According to DFT-HSE06, Ge5Si [Imm2] has a computed band-gap energy of 1.0 eV.
According to DFT-PBEsol, a (010) slab of In2Pd (~7 Å thick ({100} of the parent tetragonal lattice), outermost In replaced by Sn) has a vacuum work function of 4.3 eV.
At the MACE-MPA-0 (machine-learned potential) level, FeMnTe2 [#164] shows a Voigt–Reuss–Hill shear modulus of 31.10 GPa, a VRH Young's modulus of 75.71 GPa, a single-crystal elastic constant C11 of 84.31 GPa, a single-crystal elastic constant C12 of 23.17 GPa, a single-crystal elastic constant C13 of 29.07 GPa and a single-crystal elastic constant C33 of 70.65 GPa.
According to DFT-PBE, the (10-11) surface of trigonal Te [P3121] (9.5 Å film) has an ionization potential (IP) of 4.5 eV. Measurements on Te (P3121) find an ionisation energy of 4.9 eV (photoemission threshold).
According to DFT-PBE, a (11-20)-oriented ordered Cd0.25Zn0.75O surface [#156] (thickness t = 8.4 Å) has a surface energy of 0.7 J/m2.
At the DFT-PBEsol level, a (001)-oriented YP surface [#225] (thickness t = 14.0 Å) shows a mean distance to the closest neighbouring atom of 2.768 Å, a distance between the top and bottom atomic planes of the slab of 11.30 Å and a minimum interatomic distance of 2.720 Å.
At the MACE-MPA-0 (machine-learned potential) level, Pb3SnPt4Ti4 [#215] shows a bulk elastic modulus of 118 GPa.
According to PET-OMat-S (machine-learned potential), ordered Ga0.5Al0.5Bi [#115] has a volume per atom of 34 Å³ per atom.